First-principles data

[HSE] RuWO4 [I41md]: highest Γ-point phonon frequency of the simulation cell = 913.5 cm-1
[r²SCAN] monoclinic Y2ScCuAg2O6 [No. 5]: highest Γ-point phonon frequency of the simulation cell = 640.0 cm-1, enthalpy of mixing ΔH_mix from the C2/m end members Y2ScCu3O6 and Y2ScAg3O6 = 14.46 meV per atom
[GGA-PBEsol] rhombohedral NiO [No. 166], -2.25% uniaxial strain along [11-20], other dimensions held: highest Γ-point phonon frequency of the simulation cell = 444.7 cm-1, max. atomic spin moment ms = 1.289 Bohr magnetons, total energy per atom referenced to zero strain = 4.653 meV per atom, stress along the uniaxial loading direction (positive for tension) = -7.742 GPa [observed: unstrained NiO (NaCl type, rhombohedrally distorted, R-3m): ordered moment = 1.8 μB (for Ni)]
[GGA-PBEsol] orthorhombic SiGe2 [No. 20]: highest Γ-point phonon frequency of the simulation cell = 401.4 cm-1, mixing energy relative to Ge and Si in the P43212 structure = 22.32 meV per atom
[HSE] monoclinic InAl5GaP4Sb3 [No. 8]: highest Γ-point phonon frequency of the simulation cell = 431.6 cm-1, enthalpy of mixing ΔH_mix from the Cm end members InGa6P4Sb3 and InAl6P4Sb3 = 5.869 meV per atom
[GGA-PBEsol] monoclinic PtBr2 [No. 14]: highest Γ-point phonon frequency of the simulation cell = 249.3 cm-1
[GGA-PBEsol] monoclinic ordered Mg0.4Zn0.6S0.6Se0.4 [No. 8]: highest Γ-point phonon frequency of the simulation cell = 356.9 cm-1, enthalpy of mixing ΔH_mix from the Cm end members Zn5S3Se2 and Mg5S3Se2 = 24.35 meV per atom
[SevenNet-l3i5 (machine-learned potential)] MgRhN [P4/mmm]: highest Γ-point phonon frequency of the simulation cell = 532.9 cm-1
[PET-MAD-S 1.6+D3(BJ) (machine-learned potential)] monoclinic K4InI4Br [No. 8]: highest Γ-point phonon frequency of the simulation cell = 127.3 cm-1, enthalpy of mixing ΔH_mix from the I4/m end members K4InBr5 and K4InI5 = 4.501 meV per atom
[r2SCAN+D3(BJ)] SnSTe [P21/c]: highest Γ-point phonon frequency of the simulation cell = 360.2 cm-1
[r²SCAN] Ag2In4Ni2Bi3Sb [C2] (remark: doubtful: the cells may differ in a second way, such as a distortion that only some of them made, so their differences needn't come from the stated change): highest Γ-point phonon frequency of the simulation cell = 151.0 cm-1
[GGA-PBEsol] Li3ClBr2 [Imm2]: highest Γ-point phonon frequency of the simulation cell = 370.4 cm-1